Calculated properties

Ti(C2H5)Cl3 + Zn(C2H5)2 → Ti(C2H5)2Cl2 + Zn(C2H5)Cl ligand-exchange transition state in the gas phase, singlet PES by ωB97X-D3(BJ) -> breaking Ti–Cl bond length 2.35 angstrom, MBO(Ti–Cl) for the breaking bond 0.78, breaking Zn–C bond length 2.05 angstrom, MBO(Zn–C) for the breaking bond 0.62, forming Ti–C bond length 2.46 angstrom, Mayer bond order of the developing titanium–carbon bond 0.49
HZO (space group Pc, No. 7), C–Ta complex (C(O)–Ta(Hf)), ordered alloy, ground-state structure in each charge state by DD-r²SCAN (remark: its two charges lie on unlike sites or axes; not checked against measurements) -> (−/3−) transition level above the valence band 5.66 eV, d(ET − EV)/dp, -1/-3 level 22 meV/GPa, d[EC − ε(-1/-3)]/dP -9 meV/GPa
intermediate in the aqueous cleavage of the Si-O bond of SiF-O at a bridgehead of the cage Si(OSiH2O)3SiH (a cluster model of SiO2) by HF2⁻, 3 further explicit waters, etchant at 1 mol/L, associative path; at this point: adduct by B3LYP-D4/C-PCM -> d(Si–O) for the bond to the leaving group 1.762 angstrom
zinc blende gallium phosphide (space group F-43m, No. 216), substitutional Pd impurity at the Ga site, spin magnetic moments of 1 and 0 μB in charge states -2 and -3, respectively by HSE06 (remark: such values missed their lab check) -> Franck–Condon relaxation energy in charge state -2 after a vertical transition from charge state -3 0.18 eV, Huang–Rhys factor on the q = -2 potential energy surface, starting from the q = -3 structure 9.9, effective phonon energy at charge -2, -2/-3 configuration coordinate 17 meV, Franck–Condon relaxation energy in charge state -3 after a vertical transition from charge state -2 0.17 eV, Huang–Rhys factor on the q = -3 potential energy surface, starting from the q = -2 structure 9.4, effective phonon energy at charge -3, -2/-3 configuration coordinate 16 meV
bare (110)-oriented Mo, band of the antisymmetric deformation of CH3 bonded to Al and Mo (the lower in wavenumber of 2 such; one mode per cell) at the reacting site after the step AlHMe2 → AlMe2* + H*, A_cell = 1.1 nm² by rev-vdW-DF2 (remark: not checked against measurements; the product may have lower forms) -> IR intensity per cell with the field normal to the surface 0.1 km/mol
cubic indium(III) oxide, Ti–Zn complex (Ti(In)–Zn(In)), charge +1, spin 1/2, on the In site with 6 O at a mean 2.19 Å and the In site with 6 O at a mean 2.19 Å, about C1 symmetry, nucleus: In with 6 O at 2.12 to 2.26 Å, 2.26 Å from the atom with the most spin by HSE06 (remark: a lower, rearranged state exists; the isotropic part lacks core polarization) -> Fermi contact hyperfine parameter a of ¹¹⁵In -57.1 MHz, b(¹¹⁵In) (A∥ = a + 2b) -2.24 MHz
bare Ir(111), Al atom (bonded to 3 N, and to Ir of the surface) of intact adsorbed Al(NMe2)3, coverage 0.98 per nm² by r²SCAN+rVV10 -> length of the shortest aluminum–nitrogen bond 1.81 angstrom, longest Al-N bond distance 1.93 angstrom, bond length between adsorbate Al and surface Ir 2.50 angstrom, vertical distance above the highest heavy atom of the adsorbate-free surface 2.2 angstrom
a shorted capacitor of polar (Pca21) ZrO2 (001) between Ti(0001) electrodes, 8 cation planes thick, hcp Ti strained to fit the film, abrupt single-domain model, polarization counted from cubic fluorite by r²SCAN+rVV10 (remark: the same calculation in HSE06 missed its lab check; the film became distorted at an interface) -> electron Schottky barrier height with polarization pointing away from the interface 0.77 eV, electron barrier height for polarization directed toward the interface 0.44 eV